Simulation summary

| compound | symmetry | case | theory | remark | calculated energy band gap [eV] |
|---|---|---|---|---|---|
| Cu4S3O | #121 | at 7.5 GPa | hybrid DFT (HSE06) | - | 0.00 |
| AlIn2N3 | #156 | under uniaxial strain of -1% in the [0001] direction | N12 | - | 0.56 |
| YLaSrF8 | #5 | - | WC | - | 6.77 |
| ZnHg2Se2Te | #119 | - | HSEsol | - | 0.18 |
| MgBa3O4 | #47 | - | revPBE0 | - | 3.83 |
| InCuPd2 | #139 | - | DFT (LDA) | - | 0.00 |
| TaLi7O6 | #146 | under biaxial strain of -1.2% in the (0001) plane | hybrid DFT (HSE06) | - | 5.69 |
| Pb2MgGe2S5 | #160 | - | DFT (LDA) | doubtful: the gap is so narrow that the bands may be crossed or inverted | 0.10 |